Computed values

| Crystal | System | Functional | Remark | Optical (vertical) defect level for charge +1 → +2, referenced to the valence band edge of GaN [eV] | ΔQ = (Σ m<sub>i</sub> ΔR_i²)^½ between charge states +2 and +1 [amu^½ Å] |
|---|---|---|---|---|---|
| O-vacancy defect near the interface between SiO<sub>2</sub> and GaN(1-100) | z = 1.5 Å into a-SiO<sub>2</sub> (z = 0 at interface 1), bonding neighbors: 2 Si | HSE06 | one site in one model; one charge is only metastable; the defect moves or rebonds away from this site; a nearby site is lower; a lower state of another sort isn't counted; this method missed its lab check; includes rebonding | 0.10 | 9.0 |